First-principles data

r2SCAN meta-GGA predicts that the bismuth tin oxide Bi2SnO5 (Cmc2_1, no. 36) has an effective mass of electrons of 0.58 mₑ.
r2SCAN+rVV10 gives CaPb2Br6 (C2/m) an effective mass of electrons of 0.55 mₑ.
r2SCAN meta-GGA gives AgNaBeSiSe4 (I-4, no. 82) an effective mass of electrons of 0.19 mₑ.
r2SCAN meta-GGA gives the potassium sodium iodide K2NaI3 (Immm, no. 71) an effective mass of electrons of 0.33 mₑ.
WC predicts that AgZnPO4 (I-4) has an effective mass of electrons of 0.41 mₑ.
mBJ predicts that SnGe2Si5 (I-42m) has an effective mass of electrons of 0.30 mₑ.
HSE06+D3 predicts that AgHS (Aem2, no. 39) has an effective mass of electrons of 0.51 mₑ.
DFT (PBEsol) predicts that the cesium magnesium iodide Cs2MgI4 (I4/mmm, no. 139) has an effective mass of electrons of 0.43 mₑ.
r2SCAN meta-GGA gives Tl2TeCl4IBr (I4, no. 79) an effective mass of electrons of 0.83 mₑ.
rVV10 predicts that an isolated sheet of ordered W0.5Mo0.5S0.5Se1.5 (P2_1/m, no. 11) (2 layers thick) has an effective mass of electrons of 0.84 mₑ.
DFT (PBEsol) gives CaZnO2 (Pmmn) an effective mass of electrons of 0.31 mₑ.
MGGAC predicts that Ca9TeSe2C9 (P-62m, no. 189) (remark: doubtful) has an effective mass of electrons of 1.22 mₑ.